Simulation summary

## hexagonal BeTe4Zn3 [P63mc, #186], interstitial hydrogen (H(i))
the study of a defect in HSE06 (with r2SCAN+rVV10's lattice and size correction) results
donor ionisation energy E_C − E_D calculated with HSE06: 1.75 eV
defect acceptor charge transition level (CTL) relative to E_V from the HSE06 hybrid functional: 0.85 eV
HSE06 depth of the defect's deepest level from the nearer band edge: 0.85 eV
HSE06 formation energy of H_i⁺ at the VBM (H2 gas reference): 1.42 eV

## Sr3SnO [P63/mmc]
HSE06 hybrid DFT results
computed direct band gap: 1.33 eV
computed band-gap energy (incl. SOC): 1.12 eV